First-principles data

Q: What does r²SCAN, of the electrons alone, at long wavelengths give for Al1 Mg3 N3 in R3m, No. 160?
A: The refractive index (RI) is 2.153 and the double refraction is 0.102.

Task: estimate the r²SCAN, of the electrons alone result for HgV2O6 in C2/m.
Answer: refractive index (RI) 2.233 and double refraction 0.235

Q: What does r²SCAN, of the electrons alone, at long wavelengths give for CaSc2O4 in Fd-3m?
A: The refractive index (RI) is 1.940 and the double refraction is 0.000.

Q: What does r²SCAN, of the electrons alone, at long wavelengths give for Rb<sub>2</sub>SnF<sub>6</sub> (rubidium hexafluorostannate(IV)) in P-3m1, No. 164?
A: The refractive index (RI) is 1.449 and the double refraction is 0.015.

Task: estimate the r²SCAN, of the electrons alone, at long wavelengths result for half-Heusler LiMgSb in F-43m.
Answer: refractive index (RI) 3.153 and double refraction 0.000

Task: estimate the r²SCAN, of the electrons alone, at long wavelengths result for Al1 Ge1 Li3 O5 in C2/c, No. 15.
Answer: refractive index (RI) 1.834 and double refraction 0.045

Q: What does r²SCAN, of the electrons alone, at long wavelengths give for B1 Ba1 Nd1 O4 in Amm2, No. 38?
A: The refractive index (RI) is 1.870 and the double refraction is 0.039.

Q: What does r²SCAN, of the electrons alone, at long wavelengths give for hieratite (KSF)?
A: The refractive index (RI) is 1.365 and the double refraction is 0.000.
Measurements on it find a refractive index of 1.339 (hieratite, cubic, at 589 nm).